Within DFT-r2SCAN, the praseodymium magnesium carbide Pr₆Mg₂₃C (space group Fm3̄m) is found to have a mean atoms-in-molecules (AIM) charge on Pr of 1.12 e, a mean atoms-in-molecules (AIM) charge on Mg of -0.20 e and a mean atoms-in-molecules (AIM) charge on C of -2.11 e.
Within DFT-r2SCAN, the thallium calcium cadmium fluoride Tl₂CaCdF₆ (space group P4/mmm) is found to have a mean atoms-in-molecules (AIM) charge on Tl of 0.88 e, a mean atoms-in-molecules (AIM) charge on Ca of 1.66 e, a mean atoms-in-molecules (AIM) charge on Cd of 1.49 e and a mean atoms-in-molecules (AIM) charge on F of -0.82 e.
Within DFT-r2SCAN, YAgAl intermetallic (space group Pnma) is found to have a mean atoms-in-molecules (AIM) charge on Y of 1.65 e, a mean atoms-in-molecules (AIM) charge on Ag of -1.92 e and a mean atoms-in-molecules (AIM) charge on Al of 0.27 e.
Mg2Pt4AlSi3 (space group P-4m2) was studied in DFT-r2SCAN, where its mean atoms-in-molecules (AIM) charge on Mg equals 1.66 e, its mean atoms-in-molecules (AIM) charge on Pt equals -1.99 e, its mean atoms-in-molecules (AIM) charge on Al equals 2.13 e and its mean atoms-in-molecules (AIM) charge on Si equals 0.84 e.
Ba₈Pt₂Au₃ intermetallic (space group C2/m) was studied in DFT-r2SCAN, where its mean atoms-in-molecules (AIM) charge on Ba equals 0.98 e, its mean atoms-in-molecules (AIM) charge on Pt equals -1.76 e and its mean atoms-in-molecules (AIM) charge on Au equals -1.43 e.
TaSb₂ (tantalum diantimonide) (space group I4/mcm) was studied in DFT-r2SCAN, where its mean atoms-in-molecules (AIM) charge on Ta equals 0.82 e and its mean atoms-in-molecules (AIM) charge on Sb equals -0.41 e.
Within DFT-r2SCAN, Sr₂Mg₃In₄Al intermetallic (space group P4̄m2) is found to have a mean atoms-in-molecules (AIM) charge on Sr of 1.35 e, a mean atoms-in-molecules (AIM) charge on Mg of 1.33 e, a mean atoms-in-molecules (AIM) charge on In of -1.69 e and a mean atoms-in-molecules (AIM) charge on Al of 0.09 e.
the cobalt silicide Co₃Si₄ (space group Pnma) was studied in DFT-r2SCAN, where its mean atoms-in-molecules (AIM) charge on Co equals -0.67 e and its mean atoms-in-molecules (AIM) charge on Si equals 0.51 e.
BaSrAu₄ intermetallic (space group Immm) was studied in DFT-r2SCAN, where its mean atoms-in-molecules (AIM) charge on Ba equals 1.37 e, its mean atoms-in-molecules (AIM) charge on Sr equals 1.48 e and its mean atoms-in-molecules (AIM) charge on Au equals -0.71 e.
MgNi₄Zn₃ intermetallic (space group P4/mmm) was studied in DFT-r2SCAN, where its mean atoms-in-molecules (AIM) charge on Mg equals 1.58 e, its mean atoms-in-molecules (AIM) charge on Ni equals -0.47 e and its mean atoms-in-molecules (AIM) charge on Zn equals 0.10 e.
Within r2SCAN+rVV10, the rubidium potassium sodium chloride RbKNaCl₃ (space group P2₁/m) is found to have a mean atoms-in-molecules (AIM) charge on Rb of 0.86 e, a mean atoms-in-molecules (AIM) charge on K of 0.85 e, a mean atoms-in-molecules (AIM) charge on Na of 0.88 e and a mean atoms-in-molecules (AIM) charge on Cl of -0.86 e.
Within DFT-r2SCAN, the barium titanium iridium oxide BaTiIrO₆ (space group P312) is found to have a mean atoms-in-molecules (AIM) charge on Ba of 1.71 e, a mean atoms-in-molecules (AIM) charge on Ti of 2.33 e, a mean atoms-in-molecules (AIM) charge on Ir of 2.29 e and a mean atoms-in-molecules (AIM) charge on O of -1.06 e.